DFT results

Crystal & System & Functional & Remark & Energy difference from the AbbA BaC stacking order [meV per unit cell] & Vertical distance between the nearest atomic planes of adjacent layers [angstrom] \\
\hline
a bilayer of ZrSSe (Se-Zr-S from the bottom) on GaSe midway between AbbA BaC and AbbA CbA stacking & sites lettered from the bottom, anions in capitals, strained to a common lattice & rev-vdW-DF2 & not checked against measurements; sensitive to the choice of valence shells & 5.51 & 3.231 \\